P21/c ZrO2 co-doped with 3.12% Y and 3.12% Ga on the cation sublattice, charge-compensated by vacancies on 1.56% of O sites, unstressed, disorder represented by a single Zr30YGaO63 quasirandom cell by r²SCAN+rVV10 → density 5.765 g/cm³, effective polar phonon frequency 343 cm-1
tetragonal (P42/nmc) HfO2 with Zr on 75% of the cation sites, the dopants occupying adjacent cation planes in turn, normal to the b axis of the polar phase, Zr24Hf8O64 supercell, zero stress by r²SCAN+rVV10 → density 7.206 g/cm³, effective polar phonon frequency 193 cm-1
solid Ru(C5H4Cl)(C5H5) (C5H4Cl has SMILES Clc1cc[cH-]c1), molecular crystal, P21/c, Z = 8 per primitive cell, hypothetical packing taken from the Fe analogue, ordered model of a disordered structure by rev-vdW-DF2 → density 2.004 g/cm³, lattice constant along the unique axis 11.043 Å
Hf0.5Zr0.5O2 (polar orthorhombic Pca2₁) doped with La on 6.25% of the cation sublattice and charge-balanced by vacancies on 1.56% of O sites, (001) film, +3% epitaxial strain, one Hf15Zr15La2O63 SQS supercell by r²SCAN+rVV10 → density 7.755 g/cm³, effective polar phonon frequency 261 cm-1
t-phase (P42/nmc) ZrO2 with Al and Ga dopants on 3.12% and 3.12% of the cation sites and compensating vacancies on 1.56% of the O sublattice, unstressed, disorder represented by a single Zr30AlGaO63 quasirandom cell by r²SCAN+rVV10 → density 5.981 g/cm³, effective polar phonon frequency 224 cm-1
wurtzite GaN doped with 4.17% Nd on the cation sites, unstressed, disorder represented by a single Ga46Nd2N48 quasirandom cell by r²SCAN+rVV10 → density 6.211 g/cm³, effective polar phonon frequency (perpendicular to c) 539 cm-1, effective polar phonon frequency (along c) 513 cm-1
ZrO2:Ce (Pca2₁, Ce on 6.25% of cation sites), (001) film, +2% epitaxial strain, one Zr30Ce2O64 SQS supercell by r²SCAN+rVV10 → density 5.933 g/cm³, effective polar phonon frequency 277 cm-1